First-principles data

Crystal; Symmetry; Functional; Result
Au2Sc2Y; P4/mbm; r²SCAN; "ε2^inter(3 eV) 6.7; ε2^inter(5 eV) 6.9"
AuPd5Zn6; Cmmm; r²SCAN; "ε2^inter(0.5 eV) 31; ε2^inter(0.75 eV) 19; ε2^inter(1 eV) 15; ε2^inter(1.25 eV) 12; ε2^inter(1.5 eV) 9.8; ε2^inter(2 eV) 7.8"
NpRu2RhB2; Cmmm; r²SCAN; "ε2^inter(0.5 eV) 53; ε2^inter(0.75 eV) 42; ε2^inter(1 eV) 32; ε2^inter(1.25 eV) 30; ε2^inter(1.5 eV) 28; ε2^inter(2 eV) 23"
La3Ag2Zn2Si4; Immm; r²SCAN; "ε2^inter(3 eV) 14; ε2^inter(5 eV) 7.8"
AgCuHf4; P4/mmm; r²SCAN; "ε2^inter(0.5 eV) 61; ε2^inter(0.75 eV) 43; ε2^inter(1 eV) 36; ε2^inter(1.25 eV) 27; ε2^inter(1.5 eV) 25; ε2^inter(2 eV) 18"
Ir3MgW2; P4/mmm; r²SCAN; "ε2^inter(3 eV) 21; ε2^inter(5 eV) 13"
Ga2LaPt2; P4/nmm; r²SCAN; "ε2^inter(3 eV) 7.9; ε2^inter(5 eV) 7.7"
Sc2Mg2PtCuZn2; P-4m2; r²SCAN; "ε2^inter(0.5 eV) 102; ε2^inter(0.75 eV) 54; ε2^inter(1 eV) 28; ε2^inter(1.25 eV) 18; ε2^inter(1.5 eV) 11; ε2^inter(2 eV) 6.9"
AlRu6Ta5; Immm; r²SCAN; "ε2^inter(0.5 eV) 54; ε2^inter(0.75 eV) 34; ε2^inter(1 eV) 38; ε2^inter(1.25 eV) 31; ε2^inter(1.5 eV) 26; ε2^inter(2 eV) 30"
Ba5La3Te8; R-3m; r2SCAN+rVV10; "ε2^inter(0.5 eV) 3.1; ε2^inter(0.75 eV) 1.2; ε2^inter(1 eV) 0.81; ε2^inter(1.25 eV) 1.8; ε2^inter(1.5 eV) 1.4; ε2^inter(2 eV) 0.65"
Pd5ScZn2; I4/mmm; r²SCAN; "ε2^inter(3 eV) 14; ε2^inter(5 eV) 6.2"
As4BaNi2; I4/mmm; r²SCAN; "ε2^inter(0.5 eV) 33; ε2^inter(0.75 eV) 22; ε2^inter(1 eV) 14; ε2^inter(1.25 eV) 16; ε2^inter(1.5 eV) 28; ε2^inter(2 eV) 15"
InNiY; Pnma; r²SCAN; "ε2^inter(3 eV) 11; ε2^inter(5 eV) 6.0"
C3OS3Sc8; R-3m; r²SCAN; "ε2^inter(3 eV) 7.2; ε2^inter(5 eV) 7.0"
In2Sn5; Immm; r²SCAN; "ε2^inter(0.5 eV) 156; ε2^inter(0.75 eV) 99; ε2^inter(1 eV) 69; ε2^inter(1.25 eV) 54; ε2^inter(1.5 eV) 39; ε2^inter(2 eV) 23"
Ba2PdAuSb2; P-6m2; r2SCAN+rVV10; "ε2^inter(0.5 eV) 2.6; ε2^inter(0.75 eV) 15; ε2^inter(1 eV) 16; ε2^inter(1.25 eV) 9.2; ε2^inter(1.5 eV) 7.8; ε2^inter(2 eV) 12"
As2SbSc6Se3; C2/m; r²SCAN; "ε2^inter(3 eV) 9.0; ε2^inter(5 eV) 9.0"
As2SrV2; I4/mmm; r²SCAN; "ε2^inter(3 eV) 9.9; ε2^inter(5 eV) 9.2"
Ga2Al; Cmmm; r²SCAN; "ε2^inter(3 eV) 3.9; ε2^inter(5 eV) 0.79"
SnSrZn; P63/mmc; r²SCAN; "ε2^inter(0.5 eV) 3.5; ε2^inter(0.75 eV) 0.18; ε2^inter(1 eV) 0.61; ε2^inter(1.25 eV) 32; ε2^inter(1.5 eV) 21; ε2^inter(2 eV) 29"
V3Ir2Pt; P4/mmm; r²SCAN; "ε2^inter(0.5 eV) 38; ε2^inter(0.75 eV) 32; ε2^inter(1 eV) 34; ε2^inter(1.25 eV) 38; ε2^inter(1.5 eV) 38; ε2^inter(2 eV) 37"
Sc4BBr2Cl3; C2/m; r²SCAN; "ε2^inter(3 eV) 2.6; ε2^inter(5 eV) 2.4"
Ir2MoNi; Pmmn; r²SCAN; "ε2^inter(0.5 eV) 74; ε2^inter(0.75 eV) 56; ε2^inter(1 eV) 57; ε2^inter(1.25 eV) 42; ε2^inter(1.5 eV) 42; ε2^inter(2 eV) 42"
As3Sb; Pmmn; r²SCAN; "ε2^inter(3 eV) 25; ε2^inter(5 eV) 7.6"